Compound; Space group; Functional; Ordinary refractive index at 589 nm; c-axis refractive index at 589 nm
YAgTeS; #166; r2SCAN+rVV10 shifted to the HSE06 gap; 3.11; 3.19